compound, system, functional, remark, ΔBE(Zr 3d5/2) vs. the substrate peak [eV], initial-state term of ΔE_B(Zr 3d5/2) relative to the substrate line [eV], final-state contribution to the Zr 3d5/2 core-level shift relative to the substrate peak [eV]
hydroxylated (001) surface of monoclinic ZrO2 with 7.5 bridging OH groups per nm², "surface Zr atom (bonded to 6 O, and to N of the adsorbate; 1.0 Å below the adsorbate-free surface's top heavy atom) beside the adsorbed product of the step O-H* + Ta(NtBu)(NEt2)3 → O-Ta(NtBu)(NEt2)2* + HNEt2, 0.93 nm⁻² coverage", r2SCAN ΔSCF on r2SCAN+rVV10 geometries, "its lab check passed, but had no case like this; the product may have lower forms; less sure for a transition metal in a compound", -0.14, -0.10, -0.04